Calculated properties

| crystal | space group | system | method | remark | result |
|---|---|---|---|---|---|
| a-GaZnO (Ga:Zn = 2:1) | - | O atom (bonded to 1 Ga and 2 Zn at 1.85 to 1.90 Å), defect-free, quenched sample 1 | LAK on r2SCAN geometries | such values missed their lab check; a learned potential made the glass | quadrupole coupling C_Q of ¹⁷O 4.69 MHz |
| α-AlF3 | #167 | Al-site Mg (Mg_Al) | DD-RSH-CAM | a lower state may be missing; this method missed its lab check on levels | emission width at 300 K (electron capture at charge 0) 1.02 eV |
| Be-alloyed rock-salt MgO containing 2 Be in place of Mg per 16 formula units | - | one quasi-random cell, (001) film at -2% biaxial strain, space group P1, pseudocubic axes a ≤ b | r2SCAN+rVV10 | not checked against measurements | lattice constant a 4.080 Å; lattice constant b 4.096 Å; lattice constant c 4.217 Å; volume per formula unit 17.62 Å³; largest deviation of a cell angle from 90° 0.5 degrees |
| reaction N2* → 2 N* on Si-terminated C49-TiSi2(021) (axes a < c < b) | - | - | harmonic transition-state theory on optB88-vdW//rev-vdW-DF2 | the same calculation in rev-vdW-DF2 missed its lab check on barriers | log10 of the forward rate constant in s⁻¹ (200 °C) 12.5; log10 of the forward rate constant in s⁻¹ (300 °C) 12.7; log10 of the forward rate constant in s⁻¹ (400 °C) 12.8; log10 of the backward rate constant in s⁻¹ (300 °C, per site at unit coverages) -9.6; log10 of the reaction probability per collision from the gas (300 °C) -1.6 |